{"formula": "GaAlB2O6", "sg": "C2/c", "xc": "r2SCAN", "formation enthalpy [eV atom⁻¹]": -2.60}
{"formula": "Sc4O3N", "sg": "I4/mmm", "case": "no spin", "xc": "r2SCAN", "formation enthalpy [eV atom⁻¹]": -2.94}
{"formula": "MgVO2", "sg": "P4/mmm", "xc": "r²SCAN+U", "formation enthalpy [eV atom⁻¹]": -2.58}
{"formula": "Ca2Th4P5", "sg": "P-3m1", "xc": "r2SCAN", "formation enthalpy [eV atom⁻¹]": -1.55}
{"formula": "Pd4CuH2", "sg": "Immm", "xc": "r2SCAN", "formation enthalpy [eV atom⁻¹]": -0.06}
{"formula": "Ti3GeO8", "sg": "P-4m2", "xc": "HSE06", "formation enthalpy [eV atom⁻¹]": -2.80}
{"formula": "Li3Cu3Ta2Te8", "sg": "R3m", "xc": "r2SCAN", "formation enthalpy [eV atom⁻¹]": -0.55}
{"formula": "Sc2Mo7Ni", "sg": "P4/mmm", "xc": "r2SCAN", "formation enthalpy [eV atom⁻¹]": -0.07}